ordered As2S1.5Se1.5, neutral arsenic on the sulfur site (AsS) (site 2 of 3) in a sheet, supercell size: 30 atoms, reference: pure elements
functional: DFT-PBE
formation energy: 1.12 eV

cubic Ag2Na (space group Fd-3m, #227), sodium-site titanium (TiNa), sublattice concentration 1/8
functional: DFT-PBE
electronic density of states near the Fermi level (within about 0.4 eV): 0.507 states/eV per atom